Simulation summary

At the HSE06 hybrid DFT level, H interstitial near the amorphous Al2O3/amorphous In3GaZn2O8 interface (3.2 Å from interface 1 in a-Al2O3, bonded to 1 O for q = +1 and to 3 Al for q = -1) (remark: one site in one model; a metastable level; this method missed its lab check; includes rebonding) shows a vertical charge transition level above the VBM of amorphous In3GaZn2O8 (charge -1 → 0) of 0.21 eV, an E_rel (q: -1 → 0, after the vertical transition) of 2.02 eV and an offset ΔQ of the potential energy minima in the configuration coordinate diagram, 0/-1 of 6.6 amu^½ Å.
According to HSE06 hybrid DFT, O vacancy near the amorphous HfO2/amorphous In3GaZn2O8 interface (site in the amorphous HfO2 film, 3.4 Å off interface 1, CN = 3 (Hf)) (remark: one site in one model; one charge is only metastable; the defect moves or rebonds away from this site; not converged with the cell's size; a lower structure may be missing; this method missed its lab check; includes rebonding) has a vertical charge transition level above the VBM of amorphous In3GaZn2O8 (charge +1 → +2) of 1.53 eV and an offset ΔQ of the potential energy minima in the configuration coordinate diagram, +2/+1 of 21.8 amu^½ Å.